DFT results

the gas-phase protolysis Pt(acac)2 + HCOOH → Pt(HCOO)(acac) + Hacac, Hacac: acetylacetone (enol), acac: acetylacetonate; ωB97M-V//ωB97X-D3(BJ) (remark: this method missed its lab check on activation energies; the saddle lies below the separated products; part of the path wasn't followed, so the barrier may be higher); enthalpic barrier at 298 K from infinitely separated reactants along the singlet reaction path 35.2 kJ mol⁻¹
abstraction reaction PtCl2(CO)2 + SiH3 → PtCl(CO)2 + SiH3Cl in the gas phase; PW6B95-D3(BJ)//ωB97X-D3(BJ) (remark: the same calculation in ωB97M-V missed its lab check on activation energies; strong spin-orbit coupling is left out); activation enthalpy ΔH‡ at 298 K for the doublet pathway from isolated reactants -62.3 kJ mol⁻¹
the gas-phase reaction AlMe2(OEt) → AlHMe2 + MeCHO; ωB97M(2)//PBE0-D3(BJ) (remark: not checked against measurements; the saddle lies below the separated products); ΔH‡_298K for a single step 156.6 kJ mol⁻¹
the gas-phase protolysis TiBr4 + HI → TiBr3I + HBr; ωB97M-V//ωB97X-D3(BJ) (remark: this method missed its lab check on activation energies); enthalpic barrier at 298 K from infinitely separated reactants along the singlet reaction path 72.7 kJ mol⁻¹
gas-phase oxidative addition Ir(EtCp) + HI → IrH(EtCp)I; PBE0-D3(BJ)//ωB97X-D3(BJ) (remark: the same calculation in ωB97M-V missed its lab check on activation energies; strong spin-orbit coupling is left out); Δ‡H at 298 K (triplet PES, referenced to separated reactants) -107.9 kJ mol⁻¹
gas-phase reaction Al(EtCp) → AlH + cyclo[C(CHCH3)CHCHCHCH]; ωB97M(2)//PBE0-D3(BJ) (remark: the same calculation in ωB97M-V missed its lab check on main-group barriers; the saddle lies below the separated products); activation enthalpy ΔH‡ at 298 K, one step 231.0 kJ mol⁻¹
the gas-phase reaction Ti(C5Me5)(OiPr)3 → Ti(C5Me5)H(OiPr)2 + Me2CO; PBE0-D3(BJ) (remark: not checked against measurements); ΔH‡_298K for a single step 210.7 kJ mol⁻¹; entropy of activation at 298 K and 1 bar (one step) -15 J/(mol K)
the gas-phase protolysis Ru(C2H5)Cp(CO)2 + N2H4 → Ru(NH2NH)(C2H5)(CO)2 + CpH; ωB97M-V//ωB97X-D3(BJ) (remark: this method missed its lab check on activation energies; the saddle lies below the separated products; part of the path wasn't followed, so the barrier may be higher); enthalpic barrier at 298 K from infinitely separated reactants along the singlet reaction path 109.1 kJ mol⁻¹
gas-phase reaction Hf(N(CH3)2)3Cp + cyclo[NHSiH2NHSiH2] → Hf(cyclo[NSiH2NHSiH2])(N(CH3)2)2Cp + HN(CH3)2, second reactant: a molecular model of a silazane ring of two Si; surface modeled: silicon nitride; r2SCAN-D4//ωB97X-D3(BJ) (remark: not checked against measurements; a structure keeps a stray imaginary mode); enthalpic barrier at 298 K from infinitely separated reactants along the singlet reaction path 4.0 kJ mol⁻¹
gas-phase reaction Ta(NEtMe)5 + NH3 → Ta(NH2)(NEtMe)4 + HNEtMe; ωB97M-V//PBE0-D3(BJ) (remark: not checked against measurements; the barrier from the reactants' complex may be much higher); single-step enthalpy of the transition state relative to separated reactants at 298 K 24.2 kJ mol⁻¹; Gibbs free energy of activation at 298 K and 1 bar (one step, relative to separated reactants) 75 kJ mol⁻¹; Gibbs free energy of activation at 500 K and 1 bar (one step, relative to separated reactants) 108 kJ mol⁻¹; Gibbs free energy of activation at 700 K and 1 bar (one step, relative to separated reactants) 141 kJ mol⁻¹
gas-phase silylation reaction WCl5 + SiH4 → W(SiH3)Cl4 + HCl; PW6B95-D3(BJ)//ωB97X-D3(BJ) (remark: not checked against measurements; strong spin-orbit coupling is left out); activation enthalpy ΔH‡ at 298 K for the doublet pathway from isolated reactants 101.1 kJ mol⁻¹
the gas-phase silylation SiH3N(CH3)2 + SiH4 → Si2H6 + HN(CH3)2; CCSD(T)//ωB97X-D3(BJ) (remark: not checked against measurements); enthalpic barrier at 298 K from infinitely separated reactants along the singlet reaction path 176.9 kJ mol⁻¹
gas-phase reaction Rh(iPr-amd)(CO)2 + NH3 → Rh(NH2)(CO)2 + HiPr-amd, iPr-amd: N,N'-diisopropylacetamidinato; ωB97M(2)//PBE0-D3(BJ) (remark: not checked against measurements; the saddle lies below the separated products; the barrier from the reactants' complex may be much higher); single-step enthalpy of the transition state relative to separated reactants at 298 K 13.2 kJ mol⁻¹
gas-phase reaction InMe3 + HF → InMe2F + CH4; CCSD(T)//PBE0-D3(BJ) (remark: not checked against measurements; the barrier from the reactants' complex may be much higher); single-step enthalpy of the transition state relative to separated reactants at 298 K 10.3 kJ mol⁻¹
gas-phase reaction Si(NMe2)3(OtBu) → Si(NMe2)3(OH) + Me2C=CH2; ωB97M(2)//PBE0-D3(BJ) (remark: not checked against measurements); ΔH‡_298K for a single step 240.7 kJ mol⁻¹
gas-phase reaction Sn(hmds)2 + NH3 → Sn(NH2)(hmds) + SiMe3(NHSiMe3), hmds: bis(trimethylsilyl)amido; PBE0-D3(BJ) (remark: not checked against measurements; the saddle lies below the separated products; the barrier from the reactants' complex may be much higher); single-step enthalpy of the transition state relative to separated reactants at 298 K -0.4 kJ mol⁻¹; entropy of activation at 298 K and 1 bar (elementary step, from separated reactants) -163 J/(mol K)